Computed values

## gaseous Ir(acac)(cod)⁺, doublet, cation of: (acetylacetonato)(1,5-cyclooctadiene)iridium
ωB97X-D3(BJ) results
zero-point energy: 8.170 eV

## gaseous Fe(CO), name: carbonyliron
ωB97M-V//ωB97X-D3(BJ) results
remark: the triplet is spin-contaminated, so the true gap may differ much; a ground state's spin is unsure; the neutral has a lower form
electronic energy of the triplet relative to the quintet: -0.18 eV

## thermal ALD of Ir on Ir(111) from Ir(CH2CHCHCH2)Cp, then O3, then H2, doses: 10 Pa for 2 s then 100 Pa for 10 s then 100 Pa for 10 s, with 5 s purges
a mean-field microkinetic model on rev-vdW-DF2 (worse than guessing on published processes) results
remark: this model missed its lab check; the model has no sink for the precursor's carbon, so any that stays limits growth; the precursor may go on decomposing, so the real window may end far lower; the film may be impure
lowest temperature of the ALD window (scanned from 50 to 400 °C): 175 °C

## gallium(III) nitride, Sr$_{\mathrm{Ga}}$
r2SCAN meta-GGA results
Bader charge of the Sr atom (defect charge +1): 1.47 e
Bader charge of the Sr atom (defect charge -1): 1.41 e

## rutile stannic oxide in P4$_2$/mnm, V$_{\mathrm{Sn}}$, charge -3, spin 1/2, about C1 symmetry, nucleus: Sn with 6 O at 1.93 to 2.12 Å, 2.1 Å from the atom with the most spin
HSE06 hybrid DFT results
remark: the isotropic part lacks core polarization
principal ¹¹⁹Sn hyperfine value (smallest in size): 148 MHz
principal ¹¹⁹Sn hyperfine value (middle in size): 149 MHz
principal ¹¹⁹Sn hyperfine value (largest in size): 167 MHz

## gaseous bis(1-dimethylamino-2-methyl-2-propoxo)germanium (Ge(dmamp)2), C atom (bonded to O and 3 C; C-O 1.41 Å, C-C 1.53 to 1.56 Å), isolated molecule
r2SCAN ΔSCF on r2SCAN+rVV10 geometries results
core-level C 1s binding energy (from the vacuum level, calibrated to one measured line): 291.27 eV
core-level C 1s binding-energy shift (relative to C bonded to 4 H in gaseous CH4): 0.43 eV
initial-state part of the C 1s shift (relative to C bonded to 4 H in gaseous CH4): 1.85 eV
final-state (screening) part of the C 1s shift (relative to C bonded to 4 H in gaseous CH4): -1.42 eV

## Ir adatom on free-standing h-BN monolayer containing a four-atom nanopore (one N and its three nearest neighbours) with one H attached to each of its 6 rim atoms
HSE06+rVV10 on r2SCAN+rVV10 geometries results
remark: not checked against measurements
barrier to pass through the sheet from where it lands: 0.96 eV

## Co at the fcc Cu Σ27(115)[1$\bar{1}$0] symmetric tilt grain boundary, one solute atom per 1.00 nm²
RPBE results
remark: the same calculation in r2SCAN missed its lab check
segregation energy from a substitutional site in bulk Cu (negative if bound) (most stable site): 0.06 eV

## amorphous Ga$_2$O$_3$, Ga atom (neighbours O at 1.82, 1.89, 1.90, 2.04 and 2.16 Å; nearest metal Ga at 3.03 Å; 2.69 Å from the defect) at interstitial H (charge +1; as a hydroxyl; nearest metals Ga at 2.4 Å, Ga at 2.5 Å, Ga at 2.7 Å, Ga at 3.1 Å and Ga at 3.3 Å)
r2SCAN meta-GGA results
remark: not checked against measurements; a learned potential made the glass; includes a lasting rearrangement of the glass; without the cell's charged background, about 0.2 eV higher per unit of positive charge; with the core hole its sign may differ
initial-state Ga 1s binding-energy shift (relative to its element's mean in the defect-free film): -0.11 eV
initial-state Ga 1s binding-energy shift (relative to the same atom without the defect): -0.37 eV

## gas-phase reaction Al(dmap)I2 → Al(CH3N(CH2)CH3)I2 + CH3CHO, dmap: 1-dimethylamino-2-propoxide
PBE0-D3(BJ) results
remark: not checked against measurements
reaction enthalpy at 298 K: 269.0 kJ/mol
reaction entropy at 298 K and 1 bar: 205 J/(mol K)

## amorphous indium gallium zinc oxide with an atomic ratio of In:Ga:Zn = 4:1:1, O atom (neighbours Ga at 1.90 Å (which has 5 O), In at 2.12 Å (5 O), In at 2.17 Å (5 O), In at 2.35 Å (5 O); 3.16 Å from the defect) at an O vacancy (charge +2; the missing O was bonded to 2 In and 2 Zn; nearest metals In at 2.0 Å, Zn at 2.4 Å, In at 2.7 Å, Zn at 2.8 Å and In at 3.4 Å)
r2SCAN meta-GGA results
remark: not checked against measurements; a learned potential made the glass; includes a lasting rearrangement of the glass; without the cell's charged background, about 0.2 eV higher per unit of positive charge; with the core hole its sign may differ
initial-state O 1s binding-energy shift (relative to its element's mean in the defect-free film): 0.76 eV
initial-state O 1s binding-energy shift (relative to the same atom without the defect): 0.78 eV

## HZO in Pc, Cu$_{\mathrm{Hf}}$, polar orthorhombic phase, Hf and Zr in alternate (001) planes, charge +2, spin 3/2, about C1 symmetry, nucleus: Cu with 4 O at 1.80 to 1.87 Å, part of the defect, 2.78 Å from the atom with the most spin
HSE06 hybrid DFT results
remark: a lower, rearranged state exists
net spin on the atom (in its Voronoi cell): 0.000 electrons
net s spin on the atom (in its PAW sphere): -0.001 electrons
net p spin on the atom (in its PAW sphere): -0.001 electrons
net d spin on the atom (in its PAW sphere): 0.002 electrons

## AlN(10$\bar{1}$0) with NH$_2$ and H coadsorbed one per site on all first-layer Al and N atoms respectively, band of the symmetric C-H stretch of CH3 bonded to C (3 modes per cell) at the reacting site after the step N-H* + Hf(NEtMe)4 → N-Hf(NEtMe)3* + HNEtMe, 0.9 nm² cell
DFT (PBEsol) results
remark: the product may have lower forms
mean length of the stretching bonds: 1.104 Å

## adsorbate-free Si(001)-(2x1), band of the scissor of AsH2 bonded to Si (one mode per cell) at the reacting site after the step AsH3(g) → AsH2* + H* (at neighbouring atoms of two dimers in one row (bare Si and bare Ge)), 2.4 nm² cell
r2SCAN+rVV10 results
remark: the product may have lower forms
harmonic wavenumber: 968 cm-1
harmonic wavenumber with D in place of H: 689 cm-1

## TiCl$_4$ + AlH$_2$ → AlH$_2$Cl + TiCl$_3$ reaction with all species adsorbed on Al-terminated Al$_3$Ti(110)
RPBE//rev-vdW-DF2 results
activation barrier from the separately adsorbed reactants: 0.34 eV

## free pair of neutral silicon and iodine atoms, lowest electronic state found, the interaction energy over the bare nuclei's repulsion
scalar-relativistic r2SCAN results
remark: not checked against measurements
screening function (1.2 Å apart): 0.00710
screening function (1.3 Å apart): 0.00528
screening function (1.4 Å apart): 0.00381
screening function (1.5 Å apart): 0.00263
screening function (1.6 Å apart): 0.00171
screening function (1.8 Å apart): 0.000455

## titanium disilicide in Fddd, free-standing 1.32 nm diameter [010] nanowire, with a the shortest axis and c the longest, 81 atoms per repeat, as Ti27Si54
RPBE on rescaled r2SCAN geometries results
remark: not checked against measurements; partly reconstructed from the ideal cut
excess energy over the bulk crystal (0 K): 0.451 eV/atom
excess energy per nominal surface area (0 K): 1.68 J/m²

## Rh(111)/w-AlN(0001)/Rh(111) capacitor in short circuit, 8 cation planes thick, fcc Rh strained to fit the film, abrupt single-domain model
LDA on r2SCAN+rVV10 geometries results
remark: the same calculation in HSE06 missed its lab check
electron barrier (interface that the polarization points away from): 2.96 eV
electron barrier (interface that the polarization points toward): 2.89 eV
hole barrier (interface that the polarization points away from): 1.36 eV
hole barrier (interface that the polarization points toward): 1.43 eV

## the aqueous cleavage of the Si-O bond of Si(CH3)(OH)2-OH (a cluster model of a low-k organosilicate) by HF2⁻, 3 further explicit waters, etchant at 1 mol/L, an alternative to the lowest path found, associative path
PBE0-D3(BJ)/SMD//B3LYP-D4 results
remark: this method missed its lab check
Gibbs energy barrier at 25 °C (largest rise from the reactants or any minimum reached first): 70.4 kJ/mol

## interstitial H in amorphous Ga-Zn oxide (Ga:Zn = 5:1), 174-atom sample no. 2
r2SCAN + transition-state theory results
remark: a learned potential made the glass; the activation energy is too high, to judge by measurements
activation energy of the defect's diffusivity (charge +1, 100 to 400 °C): 0.86 eV
log10 of the diffusivity's Arrhenius prefactor in cm²/s (charge +1, 100 to 400 °C): -2.6

## Hf(NEtMe)4 adsorbed on fluorinated wurtzite ZnO(10-10), with 11.9 F per nm², coverage 0.50 per nm², intact
r2SCAN+rVV10 results
remark: the surface is metastable, as it has a lower form; a bond of the surface opens
net Bader charge on the adsorbate: 0.44 e
vacuum level shift on adsorption: -1.53 eV

## [Co(OH)$_4$(H$_2$O)$_2$]⁻(aq), octahedral, singlet
B3LYP-D4/C-PCM with 12 explicit outer waters results
mean bond length from Co to hydroxide: 1.906 Å
mean bond length from Co to water: 2.010 Å
mean number of hydrogen bonds donated to the outer waters: 6
mean number of hydrogen bonds accepted from the outer waters: 8.5

## ion-pair production in the gas phase (e + CH$_2$FCH$_2$ → CH$_2$F⁺ + CH$_2$⁻ + e), parent molecule: 2-fluoroethyl radical
CCSD(T)//ωB97X-D3(BJ) results
remark: not checked against measurements
thermochemical threshold energy at 0 K: 12.61 eV

## (010) 180° DW in polar Pca21-phase Hf$_{0.75}$Zr$_{0.25}$O$_2$, with the tetragonal pattern kept and the polar layers in register, cations ordered with one Zr in each 12-atom cell
HSE06 on r2SCAN+rVV10 geometries results
remark: not checked against measurements
wall energy: 343.7 mJ/m²
barrier for the whole wall to move one step (with oxygen staying in its cation tetrahedron): 59.8 mJ/m²